[DFT (r2SCAN)] monoclinic Ta₃NbAu [Cm]: mean interatomic distance between tantalum and its 14 nearest neighbouring atoms = 3.043 Å, mean interatomic distance between niobium and its 14 nearest neighbouring atoms = 3.043 Å